A Ga atom (bonded to 4 O at 1.82 to 1.93 Å) in amorphous In-Ga-Zn-O (In:Ga:Zn = 1:3:6) (defect-free, quenched sample 7) was studied in LAK on r2SCAN geometries (remark: such values missed their lab check; a learned potential made the glass), where its C_Q(⁷¹Ga) equals 20.6 MHz.
Within LAK on r2SCAN geometries, a Ga atom (bonded to 4 O; 3.15 Å from the defect) at interstitial H (charge -1; as H on metal; nearest metals Ga at 1.6 Å, In at 1.9 Å, Zn at 2.7 Å, Zn at 3.0 Å and Ga at 3.2 Å) in amorphous In-Ga-Zn oxide (In:Ga:Zn = 2:1:3) (remark: such values missed their lab check; a learned potential made the glass; usually not the lowest form at this charge) is found to have a C_Q(⁷¹Ga) of 17.8 MHz.
Within HSE06 on r2SCAN geometries, a Ga atom (bonded to 4 O; 2.66 Å from the defect) at interstitial H (charge +1; as a hydroxyl; nearest metals Ga at 2.3 Å, Ga at 2.5 Å, Ga at 2.5 Å, Ga at 2.7 Å and Zn at 2.8 Å) in amorphous gallium zinc oxide with an atomic Ga:Zn ratio of 2:1 (remark: such values missed their lab check; a learned potential made the glass; includes a lasting rearrangement of the glass) is found to have a C_Q(⁷¹Ga) of 16.1 MHz.
Within r2SCAN with semicore states, a Ga atom (bonded to 4 O at 1.82 to 1.89 Å) in amorphous indium gallium oxide with an atomic In:Ga ratio of 2:1 (defect-free, quenched sample 7) (remark: such values missed their lab check; a learned potential made the glass) is found to have a C_Q(⁷¹Ga) of 15.5 MHz.
A Ga atom (with a share of the trapped electrons; neighbours O at 1.84, 1.88 and 1.95 Å; nearest metal Ga at 2.42 Å; 2.97 Å from the defect) at interstitial H (charge -1; as a hydroxyl; nearest metals Ga at 2.4 Å, Ga at 2.5 Å, Ga at 2.8 Å, Ga at 3.0 Å and Ga at 3.0 Å) in Ga2O3 in the amorphous state was studied in HSE06 on r2SCAN geometries (remark: such values missed their lab check; a learned potential made the glass; metals trap two of the electrons; includes a lasting rearrangement of the glass), where its C_Q(⁷¹Ga) equals -25.7 MHz and its quadrupole asymmetry parameter η equals 0.66.
A Ga atom (with a share of the trapped electrons; neighbours O at 1.90, 1.90, 2.02 and 2.18 Å; nearest metal In at 2.65 Å; 1.71 Å from the defect) at an O vacancy with one H 3.3 Å away (charge -1; as H on metal; the missing O was bonded to 1 In and 2 Ga; the metals nearest to the vacant site are In at 1.5 Å, Ga at 1.7 Å, Ga at 2.7 Å, Ga at 3.5 Å and In at 3.7 Å) in amorphous indium gallium oxide with an atomic In:Ga ratio of 1:1 was studied in HSE06 on r2SCAN geometries (remark: such values missed their lab check; a learned potential made the glass; metals trap two of the electrons, and in HSE06 such forms are almost never as stable as charge +1), where its C_Q(⁷¹Ga) equals 12.7 MHz and its quadrupole asymmetry parameter η equals 0.41.
Within r2SCAN with semicore states, a Ga atom (bonded to 4 O at 1.81 to 1.86 Å) in amorphous indium gallium oxide with an atomic In:Ga ratio of 1:2 (defect-free, quenched sample 8) (remark: such values missed their lab check; a learned potential made the glass) is found to have a C_Q(⁷¹Ga) of 15.2 MHz.
Within LAK on r2SCAN geometries, a Ga atom (bonded to 4 O; 3.20 Å from the defect) at an O vacancy (charge +2; the missing O was bonded to 1 Ga and 3 Zn; nearest metals Zn at 2.2 Å, Zn at 2.4 Å, Zn at 2.8 Å, Ga at 2.9 Å and Ga at 3.1 Å) in amorphous gallium zinc oxide with an atomic Ga:Zn ratio of 1:5 (remark: such values missed their lab check; a learned potential made the glass; includes a lasting rearrangement of the glass) is found to have a C_Q(⁷¹Ga) of 17.9 MHz.
Within HSE06 on r2SCAN geometries, a Ga atom (bonded to 4 O; 3.53 Å from the defect) at an O vacancy holding one H (charge +1; as H on metal; the missing O was bonded to 3 Ga; nearest metals Ga at 1.5 Å, Ga at 1.9 Å, Ga at 3.4 Å, Ga at 3.6 Å and Ga at 3.6 Å) in amorphous indium gallium oxide with an atomic In:Ga ratio of 1:5 (remark: such values missed their lab check; a learned potential made the glass; includes a lasting rearrangement of the glass) is found to have a C_Q(⁷¹Ga) of -24.5 MHz.
Within LAK on r2SCAN geometries, a Ga atom (neighbours O at 1.91, 1.92, 1.96 and 1.98 Å; H at 1.66 Å; nearest metal Zn at 2.84 Å; 1.66 Å from the defect) at interstitial H (charge -1; as H on metal; nearest metals Ga at 1.7 Å, Zn at 1.8 Å, Zn at 2.3 Å, Ga at 2.4 Å and Ga at 3.5 Å) in amorphous In-Ga-Zn-O (In:Ga:Zn = 1:1:2) (remark: such values missed their lab check; a learned potential made the glass; usually not the lowest form at this charge) is found to have a C_Q(⁷¹Ga) of 18.6 MHz and a quadrupole asymmetry parameter η of 0.35.
Within HSE06 on r2SCAN geometries, a Ga atom (bonded to 4 O; 3.63 Å from the defect) at interstitial H (charge -1; as a hydroxyl; nearest metals Ga at 2.4 Å, Zn at 2.5 Å, In at 2.6 Å, In at 2.8 Å and In at 2.9 Å) in amorphous In-Ga-Zn oxide (In:Ga:Zn = 3:1:1) (remark: such values missed their lab check; a learned potential made the glass; it may ionize in a larger cell; metals trap two of the electrons, and in HSE06 such forms are almost never as stable as charge +1; includes a lasting rearrangement of the glass) is found to have a C_Q(⁷¹Ga) of -21.9 MHz.
Within LAK on r2SCAN geometries, a Ga atom (with a share of the trapped electrons; neighbours O at 1.90 and 1.90 Å; nearest metal Zn at 2.55 Å; 2.42 Å from the defect) at an O vacancy holding one H (charge -1; as H on metal; the missing O was bonded to 2 In and 1 Ga; nearest metals In at 1.9 Å, In at 2.1 Å, Ga at 2.4 Å, Ga at 3.3 Å and Ga at 3.4 Å) in amorphous In-Ga-Zn-O (In:Ga:Zn = 3:2:1) (remark: such values missed their lab check; a learned potential made the glass; it may ionize in a larger cell; metals trap two of the electrons, and in HSE06 such forms are almost never as stable as charge +1) is found to have a C_Q(⁷¹Ga) of 49.2 MHz and a quadrupole asymmetry parameter η of 0.51.